With r2SCAN meta-GGA, we obtain for H interstitial defect in the vicinity of the orthorhombic HfO2(100)/a-Al2O3 interface (6.3 Å into the orthorhombic HfO2 from interface 2, bonded to 1 O at charge +1, bonded to 2 Hf at charge -1) (remark: one site in one model; shallow levels aren't counted; its depth differs with its charge) a lowest-energy charge state with the Fermi level at the valence-band maximum of orthorhombic HfO2 of 1 e and a thermodynamically stable charge state at E_F = E_CBM of orthorhombic HfO2 of -1 e.